Calculated properties

r2SCAN predicts that the (2 1 1) surface plane of RbInTe2 (I4/mcm) has a surface energy γ of 0.24 J m⁻².
r2SCAN predicts that the (111) surface of Sr5Mo2N7 (P-1) has a surface energy γ of 0.77 J m⁻².
r²SCAN+rVV10 predicts that the (1 3 1) surface plane of KHo2CuSe4 (Cmcm) has a surface energy γ of 0.69 J m⁻².
r²SCAN+U gives the (1 0 3) surface plane of Ni18MnO20 (I4/mmm) (remark: may be polar) a surface energy γ of 2.69 J m⁻².
r2SCAN gives the (0 1 -2) surface plane of Ni7Pt4 (P-1) a surface energy γ of 1.96 J m⁻².
r²SCAN+rVV10 predicts that the (1 0 0) surface plane of Y4Se5S (C2/m) has a surface energy γ of 0.55 J m⁻².
PBEsol gives the (2 1 0) surface plane of ScHf4TaGe4 (P4/m) a surface energy γ of 1.97 J m⁻².
r2SCAN predicts that the (1 0 0) surface plane of InGa7Al24N32 (Cm) has a surface energy γ of 2.14 J m⁻².
r2SCAN predicts that the (10-11) surface plane of Mn6Co5Ga (P3m1) has a surface energy γ of 2.23 J m⁻².
r2SCAN gives the (110) surface of BaIn4 (I4/mmm) a surface energy γ of 0.58 J m⁻².
r²SCAN+rVV10 predicts that the (0 1 0) surface plane of Ir2SnSb (Pmc21) has a surface energy γ of 1.64 J m⁻².
r²SCAN+rVV10 predicts that the (12-1) surface of Na2HgSiTe4 (C2) has a surface energy γ of 0.32 J m⁻².
r2SCAN predicts that the (1 1 1) surface plane of MgSi23 (Pm-3n) has a surface energy γ of 1.06 J m⁻².
r2SCAN predicts that the (0 1 3) surface plane of Y2In (Pnma) has a surface energy γ of 0.99 J m⁻².
r²SCAN+rVV10 gives the (11-20) surface of PaAg2 (P6/mmm) a surface energy γ of 1.86 J m⁻².
r2SCAN predicts that the (31-1) surface of Mg2Ge3O8 (C2/m) has a surface energy γ of 1.06 J m⁻².
r²SCAN+rVV10 gives the (1 0 3) surface plane of NaYS4 (P4/nbm) a surface energy γ of 0.68 J m⁻².
r2SCAN predicts that the (1 1 2) surface plane of Pr2Pt3 (Cmce) has a surface energy γ of 1.23 J m⁻².
PBEsol predicts that the (0 0 1) surface plane of Fe5Pd7 (P4/mmm) has a surface energy γ of 1.92 J m⁻².
r²SCAN+rVV10 gives the (1 0 3) surface plane of Ag2HgGeSe4 (I-4) a surface energy γ of 0.43 J m⁻².
r2SCAN gives the (1 0 0) surface plane of erbium selenite (Er2(SeO3)3) (P-1) a surface energy γ of 0.41 J m⁻².
r2SCAN gives the (123) surface of PbIn16Ge7Te32 (I-4) (remark: perhaps lowered by a distortion) a surface energy γ of 0.21 J m⁻².
r²SCAN+rVV10 gives the (110) surface of antiperovskite Sc3InN (Pm-3m) a surface energy γ of 2.05 J m⁻².
r²SCAN+rVV10 gives the (0 1 1) surface plane of Nb2O2(Se2O5)(SeO3)2 (Pc) a surface energy γ of 0.63 J m⁻².